## Lu2O3 (110)/NiSi2 (110)
r²SCAN+rVV10 results
remark: this method missed its lab check
out-of-plane static dielectric constant of the film: 12.4

## Ia-3 La2O3(110) on Fm-3m Au(110)
r²SCAN+rVV10 results
remark: this method missed its lab check
out-of-plane static dielectric constant of the film: 16.7

## LaLuO3 (100)/Al (110)
r²SCAN+rVV10 results
remark: this method missed its lab check
out-of-plane static dielectric constant of the film: 25.6

## trigonal SiO2 (10-10)/Pt (111)
r²SCAN+rVV10 results
remark: this method missed its lab check
out-of-plane static dielectric constant of the film: 4.60

## Si2N2O (110)/Mo (100)
r²SCAN+rVV10 results
remark: this method missed its lab check
out-of-plane static dielectric constant of the film: 5.94

## HfO2 (011) [Pbca]/Ti (0001)
r²SCAN+rVV10 results
remark: this method missed its lab check
out-of-plane static dielectric constant of the film: 20.0

## P63/mmc BN(0001) on Fm-3m Au(111)
r²SCAN+rVV10 results
remark: this method missed its lab check
out-of-plane static dielectric constant of the film: 3.26

## rhombohedral Al2O3 (01-12)/Mo (100)
r²SCAN+rVV10 results
remark: this method missed its lab check
out-of-plane static dielectric constant of the film: 9.90